DFT results

ωB97M-V/SMD//B3LYP-D4 gives Si–O bond cleavage in Si(OH)F₂-OSiH₃ (a cluster model of SiO₂) by F⁻ in aqueous solution (4 additional explicit H₂O, etchant at 1 mol L⁻¹, associative reaction path) (remark: this method missed its lab check) a free energy of the pre-reaction complex with respect to the isolated reactants at 25 °C of 10.0 kJ mol⁻¹, a ΔG(INT1, adduct) at 25 °C relative to separated reactants of -20.3 kJ mol⁻¹, a ΔG of TS2 vs. separated reactants (Si–O formation, 25 °C) of 7.2 kJ mol⁻¹, a Gibbs free energy change from the separated reactants to the second intermediate, an adduct, at 25 °C of 6.6 kJ mol⁻¹, a ΔG‡ of TS3 (step with 2 H transfers) with respect to the separated reactants at 25 °C of 43.1 kJ mol⁻¹ and a Gibbs free energy change for forming the third intermediate (adduct) from the isolated reactants at 25 °C of 43.0 kJ mol⁻¹. PBE0-D3(BJ)/SMD//B3LYP-D4 gives the aqueous oxidation of the Si-Si bond of SiHF-Si on an edge of a ten-atom cage cut from silicon and capped with H, as on a (100) face (a cluster model of silicon) by peracetic acid with HF (3 further explicit waters, etchant at 1 mol/L, its parts already together, multistep oxidation) (remark: this method missed its lab check) a free energy of the pre-reaction complex with respect to the isolated reactants at 25 °C of 21.6 kJ mol⁻¹, a ΔG(separated reactants → intermediate adduct) at 25 °C of 50.0 kJ mol⁻¹, a second transition-state free energy at 25 °C for silicon–oxygen bond formation with hydrogen transfer and cleavage of the Si–Si and O–O bonds, referenced to infinitely separated reactants of 65.6 kJ mol⁻¹ and a ΔGPC relative to isolated reactants (T = 25 °C) of -466.0 kJ mol⁻¹. PBE0-D3(BJ)/SMD//B3LYP-D4 predicts that the oxidation of the Si-H bond in the SiGe cluster model SiH(GeH₃)(OH)-H by aqueous peracetic acid (extra explicit H2O: 3, etchant: 1 mol/L, reaction type: multistep oxidation) (remark: this method missed its lab check) has a free energy of the pre-reaction complex with respect to the isolated reactants at 25 °C of 14.3 kJ mol⁻¹, a ΔG(INT1, adduct) at 25 °C relative to separated reactants of 61.2 kJ mol⁻¹, a Gibbs free energy change from the separated reactants to the second intermediate, an adduct, at 25 °C of 35.3 kJ mol⁻¹, a Gibbs energy of the third transition state relative to the separated reactants (H-O forms, Si-H breaks, O-O breaks and 3 H transfers, 25 °C) of 88.7 kJ/mol and a ΔGPC relative to isolated reactants (T = 25 °C) of -428.0 kJ mol⁻¹. ωB97M-V/C-PCM//B3LYP-D4 predicts that aqueous-phase oxidation of the Si-Si bond of Si(OH)₃-Si(SiH₃)(GeH₃)₂ (SiGe cluster model) by PAA (extra explicit H2O: 3, etchant: 1 mol/L, reaction type: multistep oxidation) (remark: this method missed its lab check) has a free energy of the pre-reaction complex with respect to the isolated reactants at 25 °C of 28.5 kJ mol⁻¹, a Gibbs free energy of the first transition state (Si-O bond formation and H transfer) relative to the separated reactants at 25 °C of 77.9 kJ mol⁻¹, a ΔG(INT1, adduct) at 25 °C relative to separated reactants of 66.6 kJ mol⁻¹, a Gibbs free energy change from the separated reactants to the second intermediate, an adduct, at 25 °C of 53.5 kJ mol⁻¹, a TS3 Gibbs energy relative to the separated reactants at 25 °C (Si-O formation, Si-Si rupture, O-O rupture, H transfer) of 80.5 kJ mol⁻¹ and a ΔGPC relative to isolated reactants (T = 25 °C) of -495.3 kJ mol⁻¹. LC-ωPBE-D3(BJ)/SMD//B3LYP-D4 gives the aqueous reaction in which the ClO⁻ anion oxidizes the germanium–silicon bond of the SiGe model cluster GeH₃-SiH₃ (one-step oxidation, [etchant] = 1 M, 3 extra explicit H2O) (remark: this method missed its lab check) a free energy of the pre-reaction complex with respect to the isolated reactants at 25 °C of 31.4 kJ mol⁻¹, a Gibbs energy of the transition state relative to the separated reactants (Ge-O forms, Si-O forms, Ge-Si breaks and O-Cl breaks, 25 °C) of 84.2 kJ/mol and a ΔGPC relative to isolated reactants (T = 25 °C) of -365.4 kJ mol⁻¹. ωB97M-V/SMD//B3LYP-D4 predicts that Sn–O bond cleavage in Sn(OH)F₂-OSn(OH)₃ (a cluster model of SnO₂) by F⁻ in aqueous solution (3 extra explicit H2O, [etchant] = 1 M, incoming ligand coordinates to the metal first) (remark: this method missed its lab check; includes the metal's uptake of water; the metal may hold too few waters; forms with a further bridge, which can be much lower, were left out) has a free energy of the pre-reaction complex with respect to the isolated reactants at 25 °C of -129.4 kJ mol⁻¹, a G_rel of the intermediate after coordination of a new non-water ligand to the metal and before bond cleavage (25 °C, reference: separated reactants) of -177.7 kJ mol⁻¹, a ΔG(isolated reactants → transition state 2) for cleavage of the Sn–O bond at 25 °C of -109.2 kJ mol⁻¹ and a ΔGPC relative to isolated reactants (T = 25 °C) of -134.4 kJ mol⁻¹. ωB97M-V/C-PCM//B3LYP-D4 predicts that Si-C bond rupture in the SiF₃-CH₂F model cluster by HF(aq), representing a pristine or plasma-processed low-k film (3 additional explicit H₂O, etchant at 1 mol L⁻¹, associative reaction path) (remark: this method missed its lab check) has a free energy of the pre-reaction complex with respect to the isolated reactants at 25 °C of 26.3 kJ mol⁻¹, a Gibbs energy of the first transition state relative to the separated reactants (Si-F forms, Si-O forms and H transfer, 25 °C) of 76.0 kJ/mol, a ΔG(separated reactants → intermediate adduct) at 25 °C of 36.4 kJ mol⁻¹, a ΔG‡(TS2) with respect to the separated reactants for Si–C scission with H transfer at 25 °C of 133.5 kJ mol⁻¹ and a ΔGPC relative to isolated reactants (T = 25 °C) of -96.7 kJ mol⁻¹. r²SCAN-D4/SMD//B3LYP-D4 predicts that the aqueous oxidation of the Si-Si bond of SiH3-SiH3 (a cluster model of silicon) by HO2⁻ (6 further explicit waters, etchant at 1 mol/L, multistep oxidation) (remark: this method missed its lab check) has a free energy of the pre-reaction complex with respect to the isolated reactants at 25 °C of 20.1 kJ mol⁻¹, a Gibbs free energy change at 25 °C from the separated reactants to transition state 1 (Si-O bond-forming step) of 35.6 kJ mol⁻¹, a Gibbs free energy of the intermediate (bond intact) relative to the separated reactants at 25 °C of 26.4 kJ mol⁻¹, a relative free energy ΔG of transition state 2 (Si–O formation with rupture of Si–Si and O–O) at 25 °C with the separated reactants taken as zero of 26.9 kJ mol⁻¹ and a ΔGPC relative to isolated reactants (T = 25 °C) of -489.3 kJ mol⁻¹. ωB97M-V/C-PCM//B3LYP-D4 predicts that the reaction of H₂SO₅ with SiH(OH)-Si in aqueous solution (Si-Si bond oxidation, (100)-like edge of a Si10 cage cluster capped with H) (multi-step oxidation pathway, 3 extra explicit waters, 1 mol L⁻¹ pre-associated etchant) (remark: this method missed its lab check) has a free energy of the pre-reaction complex with respect to the isolated reactants at 25 °C of 17.7 kJ mol⁻¹, a ΔG(separated reactants → TS1) for Si-O formation with 2 H transfers at 25 °C of 107.6 kJ mol⁻¹, a ΔG(separated reactants → intermediate adduct) at 25 °C of 100.9 kJ mol⁻¹, a second transition-state free energy at 25 °C for silicon–oxygen bond formation with hydrogen transfer and cleavage of the Si–Si and O–O bonds, referenced to infinitely separated reactants of 118.2 kJ mol⁻¹ and a ΔGPC relative to isolated reactants (T = 25 °C) of -483.5 kJ mol⁻¹. ωB97M-V/C-PCM//B3LYP-D4 gives the aqueous cleavage of the Ge-H bond of GeH2(SiH3)-H (a cluster model of SiGe) by water (helped by NH3) (3 further explicit waters, etchant at 1 mol/L, direct path with no adduct) (remark: this method missed its lab check) a free energy of the pre-reaction complex with respect to the isolated reactants at 25 °C of 39.9 kJ mol⁻¹, a G(TS) − ΣG(isolated reactants) at 25 °C for Ge–O formation and Ge–H scission with transfer of 2 H of 156.2 kJ mol⁻¹ and a ΔGPC relative to isolated reactants (T = 25 °C) of 31.5 kJ mol⁻¹. r²SCAN-D4/SMD//B3LYP-D4 predicts that the aqueous oxidation of the Ge-Ge bond of Ge(GeH3)2(OH)-GeH3 (a cluster model of germanium) by H2O2 with HF (3 further explicit waters, etchant at 1 mol/L, its parts already together, multistep oxidation) (remark: this method missed its lab check) has a free energy of the pre-reaction complex with respect to the isolated reactants at 25 °C of 9.9 kJ mol⁻¹, a ΔG(separated reactants → intermediate adduct) at 25 °C of 29.7 kJ mol⁻¹, a second transition-state free energy at 25 °C for germanium–oxygen bond formation with hydrogen transfer and cleavage of the Ge–Ge and O–O bonds, referenced to infinitely separated reactants of 98.8 kJ mol⁻¹ and a ΔGPC relative to isolated reactants (T = 25 °C) of -359.8 kJ mol⁻¹. ωB97M-V/C-PCM//B3LYP-D4 gives the aqueous oxidation of the Si-H bond of SiH2(NH2)-H (a cluster model of hydrogen-rich nitride or polysilazane) by peracetic acid (extra explicit H2O: 3, etchant: 1 mol/L, reaction type: multistep oxidation) (remark: this method missed its lab check) a free energy of the pre-reaction complex with respect to the isolated reactants at 25 °C of 28.5 kJ mol⁻¹, a ΔG(separated reactants → intermediate adduct) at 25 °C of -19.8 kJ mol⁻¹, a G_rel of TS2 (H–O formation, Si–H and O–O scission, 25 °C, zero at isolated reactants) of 51.1 kJ mol⁻¹ and a ΔGPC relative to isolated reactants (T = 25 °C) of -452.8 kJ mol⁻¹. PBE0-D3(BJ)/SMD//B3LYP-D4 gives Ta–N bond cleavage in TaO(OH)₂-NHTaO(OH)₂ (a cluster model of an oxidized tantalum nitride surface) by HCl in aqueous solution (3 additional explicit water molecules, 1 M preassociated etchant, incoming ligand binds to the metal first) (remark: this method missed its lab check; includes the metal's uptake of water; the metal may hold too few waters; forms with a further bridge, which can be much lower, were left out) a free energy of the pre-reaction complex with respect to the isolated reactants at 25 °C of -101.7 kJ mol⁻¹, a Gibbs free energy change at 25 °C from the separated reactants to transition state 1 (Ta-Cl bond-forming step) of -83.8 kJ mol⁻¹, a G_rel of the intermediate after coordination of a new non-water ligand to the metal and before bond cleavage (25 °C, reference: separated reactants) of -109.2 kJ mol⁻¹, a ΔG(TS2, Ta–N cleavage + H transfer) vs. separated reactants at 25 °C of -66.1 kJ mol⁻¹ and a ΔGPC relative to isolated reactants (T = 25 °C) of -163.4 kJ mol⁻¹. ωB97M-V/C-PCM//B3LYP-D4 gives the aqueous cleavage of the Si-N bond of SiF3-N(SiH3)2 (a cluster model of silicon nitride) by H2O2 (keeping its O-O bond) (3 further explicit waters, etchant at 1 mol/L, associative path) (remark: this method missed its lab check) a free energy of the pre-reaction complex with respect to the isolated reactants at 25 °C of 31.3 kJ mol⁻¹, a Gibbs free energy change at 25 °C from the separated reactants to transition state 1 (Si-O bond-forming step) of 48.1 kJ mol⁻¹, a ΔG(INT1, adduct) at 25 °C relative to separated reactants of 26.0 kJ mol⁻¹, a G(TS2) − G(separated reactants) for H transfer at 25 °C of 68.0 kJ mol⁻¹, a Gibbs free energy change from the separated reactants to the second intermediate, an adduct, at 25 °C of 30.4 kJ mol⁻¹ and a free energy of the third activated complex (H transfer) relative to the sum of the individual reactant free energies at 25 °C of 50.0 kJ mol⁻¹. LC-ωPBE-D3(BJ)/SMD//B3LYP-D4 gives the aqueous cleavage of the Si-Si bond of Si(SiH3)2F-SiH3 (a cluster model of silicon) by water (helped by NH3) (3 further explicit waters, etchant at 1 mol/L, associative path) (remark: this method missed its lab check) a free energy of the pre-reaction complex with respect to the isolated reactants at 25 °C of 20.4 kJ mol⁻¹, a Gibbs free energy of the first transition state (Si-O bond formation and H transfer) relative to the separated reactants at 25 °C of 24.1 kJ mol⁻¹, a ΔG(INT1, adduct) at 25 °C relative to separated reactants of 16.6 kJ mol⁻¹, a Gibbs free energy of TS2 (Si–Si bond cleavage) relative to the separated reactants at 25 °C of 57.2 kJ mol⁻¹, a relative Gibbs energy ΔG of INT2 (bond cleaved, incoming group bound to the central atom, 25 °C, separated reactants as zero) of 58.8 kJ mol⁻¹ and a ΔGPC relative to isolated reactants (T = 25 °C) of -76.5 kJ mol⁻¹. r²SCAN-D4/SMD//B3LYP-D4 gives Si–C bond cleavage by aqueous F⁻ in the low-k organosilicate cluster model Si(OH)₃-CH₃ (without additional explicit water molecules, etchant 1 mol L⁻¹, associative route) (remark: this method missed its lab check; with so few waters the separated reactants lie too high, so the etchant seems too reactive) a free energy of the pre-reaction complex with respect to the isolated reactants at 25 °C of -43.2 kJ mol⁻¹, a Gibbs free energy change at 25 °C from the separated reactants to transition state 1 (Si-F bond-forming step) of -11.9 kJ mol⁻¹, a ΔG(separated reactants → intermediate adduct) at 25 °C of -30.5 kJ mol⁻¹, a ΔG‡(TS2) with respect to the separated reactants for Si–C scission with H transfer at 25 °C of 65.8 kJ mol⁻¹ and a ΔGPC relative to isolated reactants (T = 25 °C) of -126.0 kJ mol⁻¹. ωB97M-V/SMD//B3LYP-D4 gives the Si–Si bond-breaking reaction between water and SiF₃-Si(GeH₃)₃ (a cluster representing SiGe) under aqueous conditions (+3 explicit H2O, pure H2O, associative) (remark: this method missed its lab check) a free energy of the pre-reaction complex with respect to the isolated reactants at 25 °C of 24.8 kJ mol⁻¹, a Gibbs free energy of the first transition state (Si-O bond formation and H transfer) relative to the separated reactants at 25 °C of 53.3 kJ mol⁻¹, a ΔG(INT1, adduct) at 25 °C relative to separated reactants of 18.5 kJ mol⁻¹, a Gibbs free energy of TS2 (Si–Si bond cleavage) relative to the separated reactants at 25 °C of 78.0 kJ mol⁻¹, a relative Gibbs energy ΔG of INT2 (bond cleaved, incoming group bound to the central atom, 25 °C, separated reactants as zero) of 72.8 kJ mol⁻¹ and a ΔGPC relative to isolated reactants (T = 25 °C) of -78.8 kJ mol⁻¹. ωB97M-V/C-PCM//B3LYP-D4 gives the aqueous cleavage of the Ge-O bond of Ge(OH)3-OSiH3 (a cluster model of SiGe's oxide) by H3PO4 (2 further explicit waters, etchant at 1 mol/L, associative path) (remark: this method missed its lab check) a free energy of the pre-reaction complex with respect to the isolated reactants at 25 °C of 26.5 kJ mol⁻¹, a Gibbs free energy change at 25 °C from the separated reactants to transition state 1 (Ge-O bond-forming step) of 9.0 kJ mol⁻¹, a ΔG(INT1, adduct) at 25 °C relative to separated reactants of -4.4 kJ mol⁻¹, a Gibbs free energy change from the separated reactants to the second intermediate, an adduct, at 25 °C of 36.9 kJ mol⁻¹, a ΔG(TS3, Ge–O cleavage) vs. separated reactants at 25 °C of 33.4 kJ mol⁻¹ and a ΔGPC relative to isolated reactants (T = 25 °C) of 16.1 kJ mol⁻¹. ωB97M-V/SMD//B3LYP-D4 gives the aqueous cleavage of the Sn-O bond of Sn(OH)3-OSn(OH)3 (a cluster model of SnO2) by oxalic acid (3 further explicit waters, etchant at 1 mol/L, a path on which the metal first binds the new group) (remark: this method missed its lab check; includes the metal's uptake of water; the metal may hold too few waters; forms with a further bridge, which can be much lower, were left out) a free energy of the pre-reaction complex with respect to the isolated reactants at 25 °C of -75.5 kJ mol⁻¹, a Gibbs free energy change at 25 °C from the separated reactants to transition state 1 (Sn-O bond-forming step) of -74.3 kJ mol⁻¹, a ΔG(INT1) at 25 °C relative to separated reactants (scissile bond intact, incoming non-water ligand coordinated to the metal) of -104.6 kJ mol⁻¹, a ΔG of TS2 vs. separated reactants (Sn–O formation, 25 °C) of -84.3 kJ mol⁻¹, a Gibbs free energy change at 25 °C from the separated reactants to the second intermediate, with the bond intact and a new non-water ligand on the metal center of -154.5 kJ mol⁻¹ and a ΔGPC relative to isolated reactants (T = 25 °C) of -127.0 kJ mol⁻¹. ωB97M-V/C-PCM//B3LYP-D4 gives the aqueous hydrolysis of the Si-N bond of Si(OSiH₃)₃-NHSiH₃ (SiON cluster model) assisted by NH₃ (3 additional explicit H₂O, etchant at 1 mol L⁻¹, associative reaction path) (remark: this method missed its lab check) a free energy of the pre-reaction complex with respect to the isolated reactants at 25 °C of 34.6 kJ mol⁻¹, a Gibbs free energy change at 25 °C from the separated reactants to transition state 1 (Si-O bond-forming step) of 57.7 kJ mol⁻¹, a ΔG(INT1, adduct) at 25 °C relative to separated reactants of 53.0 kJ mol⁻¹, a Gibbs free energy change from the separated reactants to the second intermediate, an adduct, at 25 °C of 36.1 kJ mol⁻¹, a free energy of the third activated complex (H transfer) relative to the sum of the individual reactant free energies at 25 °C of 67.3 kJ mol⁻¹ and a Gibbs free energy change for forming the third intermediate (adduct) from the isolated reactants at 25 °C of 26.4 kJ mol⁻¹. ωB97M-V/SMD//B3LYP-D4 gives Si-O bond breaking by H₂PO₄⁻ (aqueous, SiO_xN_y cluster model Si(NH₂)(OH)₂-OSiH₃) (3 additional explicit H₂O, etchant at 1 mol L⁻¹, associative reaction path) (remark: this method missed its lab check) a free energy of the pre-reaction complex with respect to the isolated reactants at 25 °C of 15.5 kJ mol⁻¹, a Gibbs free energy of the first transition state (Si-O bond formation and H transfer) relative to the separated reactants at 25 °C of 29.5 kJ mol⁻¹, a ΔG(separated reactants → intermediate adduct) at 25 °C of -34.6 kJ mol⁻¹, a ΔG(TS2, Si–O cleavage + H transfer) vs. separated reactants at 25 °C of 39.8 kJ mol⁻¹ and a ΔGPC relative to isolated reactants (T = 25 °C) of 30.8 kJ mol⁻¹. ωB97M-V/C-PCM//B3LYP-D4 predicts that the aqueous cleavage of the Si-Cl bond of Si(SiH3)3-Cl (a cluster model of silicon after a halogen's etch) by OH⁻ (4 further explicit waters, etchant at 1 mol/L, associative path) (remark: this method missed its lab check) has a free energy of the pre-reaction complex with respect to the isolated reactants at 25 °C of 23.9 kJ mol⁻¹, a ΔG(separated reactants → intermediate adduct) at 25 °C of 0.3 kJ mol⁻¹ and a ΔGPC relative to isolated reactants (T = 25 °C) of -84.7 kJ mol⁻¹. ωB97M-V/C-PCM//B3LYP-D4 gives the oxidation of the Si-Ge bond in the SiGe cluster model Si(GeH₃)(SiH₃)(OH)-GeH₃ by aqueous peracetic acid (extra explicit H2O: 3, etchant: 1 mol/L, reaction type: multistep oxidation) (remark: this method missed its lab check) a free energy of the pre-reaction complex with respect to the isolated reactants at 25 °C of 29.9 kJ mol⁻¹, a ΔG(separated reactants → TS1) for Si-O formation with 2 H transfers at 25 °C of 90.8 kJ mol⁻¹, a ΔG(separated reactants → intermediate adduct) at 25 °C of 79.8 kJ mol⁻¹ and a G_rel of TS2 (Ge–O formation, Si–Ge and O–O scission, 25 °C, zero at isolated reactants) of 93.2 kJ mol⁻¹. ωB97M-V/SMD//B3LYP-D4 gives HF attack on a Ge(OH)₃-OSiH₃ cluster representing oxidized SiGe with Ge–O bond rupture in aqueous medium (2 additional explicit H₂O, etchant at 1 mol L⁻¹, associative reaction path) (remark: this method missed its lab check) a free energy of the pre-reaction complex with respect to the isolated reactants at 25 °C of 24.8 kJ mol⁻¹, a Gibbs free energy of the first transition state (Ge-F bond formation and H transfer) relative to the separated reactants at 25 °C of 36.0 kJ mol⁻¹, a ΔG(INT1, adduct) at 25 °C relative to separated reactants of 29.5 kJ mol⁻¹, a Gibbs free energy change from the separated reactants to the second intermediate, an adduct, at 25 °C of 21.8 kJ mol⁻¹, a ΔG(TS3, Ge–O cleavage) vs. separated reactants at 25 °C of 26.2 kJ mol⁻¹ and a ΔGPC relative to isolated reactants (T = 25 °C) of 22.3 kJ mol⁻¹.